DFT results

Task: estimate the rev-vdW-DF2//r2SCAN+rVV10 result for the reaction Ru(dmbd)(CO)3 → Ru(dmbd)(CO)2* + CO (Ru(dmbd)(CO)3 = tricarbonyl(2,3-dimethylbutadiene)ruthenium) on methylated amorphous SiO2 with 2.8 × 10¹⁴ Si-CH3/cm² and 1.4 × 10¹⁴ OH/cm² (SiOCH model) (cell footprint 1.45 nm²) (remark: r2SCAN+rVV10 missed its lab check on barriers; one patch of a glass that a learned potential made; the slab may have a lower form).
Answer: activation energy from the adsorbed state 1.57 eV and E_TS relative to the separated reactants 0.98 eV